Computed values

When Si$_{2}$GeSb$_{4}$ (space group P2$_{1}$/m, monoclinic) is calculated with PBE, the volume is 33.0 Å³/atom.